First-principles data

KGeH3 (space group #11), Sb(Ge), 1 in 6
functional: DFT (LDA)
remark: doubtful: it includes the strain energy of another functional's geometry
substitution energy: 1.94 eV

ZrTiMn4, (10-10) film, about 12 Å thick, with Cr for the outermost Mn
functional: DFT (PBEsol)
DOS near EF (about ±0.2 eV): 1.276 states/eV per atom
spin polarisation of the electronic states near the Fermi level: 5.69 %
largest on-site spin moment: 0.459 μB